Computed values

bare Pt(111), ordered monolayer of the alkyne C20H38 (R-C≡CH → RCC* + ½ H2, R = octadecyl), 4.28 molecules per nm², 2 per cell by BEEF-vdW on rev-vdW-DF2 geometries (remark: not checked against measurements) => work function of the uncoated surface 5.92 eV
bare Co(0001) surface, ordered monolayer of the carboxylic acid C8H8O2 (R-COOH → RCOO* + ½ H2, R = benzyl), 3.17 molecules per nm², 1 per cell by optB88-vdW on rev-vdW-DF2 geometries (remark: not checked against measurements; noisy by about 0.05 eV) => work function of the uncoated surface 5.23 eV
bare Ir(111) surface, ordered monolayer of the sulfonic acid C8H18O3S (R-SO3H → RSO3* + ½ H2, R = octyl), 5.24 molecules per nm², 1 per cell by optB88-vdW on rev-vdW-DF2 geometries (remark: not checked against measurements; noisy by about 0.05 eV) => work function of the uncoated surface 5.77 eV
clean RuO2(110), ordered monolayer of the carboxylic acid C19H38O2 (R-COOH → RCOO* + H*, R = octadecyl, H* on a surface anion), 5.1 molecules per nm², 2 per cell by rev-vdW-DF2 (remark: not checked against measurements; r2SCAN+rVV10's magnetism here may be an artefact) => work function of the uncoated surface 5.68 eV
bare Cu(100), ordered monolayer of the sulfonic acid C4H10O3S (R-SO3H → RSO3* + ½ H2, R = butyl), 5.26 molecules per nm², 2 per cell by optB88-vdW on rev-vdW-DF2 geometries (remark: not checked against measurements; noisy by about 0.05 eV) => work function of the uncoated surface 4.83 eV
bare Rh(111) surface, ordered monolayer of the alcohol C18H38O (R-OH → RO* + ½ H2, R = octadecyl), 4.02 molecules per nm², 1 per cell by optB88-vdW on rev-vdW-DF2 geometries (remark: not checked against measurements; noisy by about 0.05 eV) => work function of the uncoated surface 5.46 eV
bare Ta(110) surface, ordered monolayer of the amine C10H6F17N (R-NH2 → RNH2*, R = 1H,1H,2H,2H-perfluorodecyl), 3.26 molecules per nm², 1 per cell by optB88-vdW on rev-vdW-DF2 geometries (remark: not checked against measurements; noisy by about 0.05 eV) => work function of the uncoated surface 4.97 eV